Calculated properties

* Ni5 S2 Si1 (space group I4/mmm): r2SCAN meta-GGA average volume per atom 13.5 Å^3/atom
* Lu12 O28 P1 Sb3 (space group C2/m): r2SCANh average volume per atom 12.2 Å^3/atom
* cobalt (Co) (space group Fm-3m), (111) facet, non-spin-polarized: r2SCAN+rVV10 surface energy σ 3.20 J/m^2; vs lab value: Co (Fm-3m): mean surface energy = 1.95 J/m² (solid at melting point)
* Ba3 O8 Ru2 (space group C2/m): r2SCAN meta-GGA E$_f$ -1.99 eV per atom
* Ni3 Pt2 Sn4 (space group P3m1): r2SCAN meta-GGA E$_f$ -0.35 eV per atom
* Ba2 O5 Te1 (space group C2/c): r2SCANh computed min. direct gap 4.28 eV, computed band-gap energy (incl. SOC) 4.29 eV, ρ 6.32 g/cm³, ΔE vs. competing phases 39 meV atom⁻¹
* Co1 Mo1 Ti4 (space group Cmmm): DFT (PBEsol) (remark: 28% if the elements aren't told apart) dominant facet family's share of the equilibrium crystal shape (ECS) area 20 %
* Cu2 Ni1 O3 (space group Pmmn), (001) facet: r2SCAN meta-GGA (remark: on (001), O next to Ni, H to O) E$_{FS}$(H$_2$O dissociation, adjacent fragments, r²SCAN) -0.41 eV
* Pd1 Se2 Sn1 (space group Pmn2$_1$): r2SCAN+rVV10 net magnetization 0.00 Bohr magnetons per atom
* MnIrSi (space group Pnma), (111) surface: r2SCAN meta-GGA electron work function 4.52 eV
* Magnéli phase V$_5$O$_9$: HSE06 hybrid DFT computed min. direct gap 1.58 eV, ρ 4.67 g/cm³, ΔE vs. competing phases 12 meV atom⁻¹; vs lab value: band gap = 0.2 eV
* Pd2 Se3 (space group Cmcm): r2SCAN+rVV10 computed min. direct gap 0.41 eV